DFT results

Si (001) (2×1 phase, H-capped elsewhere), band of the antisymmetric Si-H stretch of SiH3 bonded to Ge (2 modes per cell) at the reacting site after the step Si2H6(g) → SiH3* + SiH3* (at the two atoms of one dimer (bare Si and bare Ge)), 2.4 nm² cell by r2SCAN+rVV10 (remark: the product may have lower forms) => average length of the stretching bonds 1.484 Å, Cartesian force constant of the bonded pair projected onto the bond axis 16.7 eV/Å²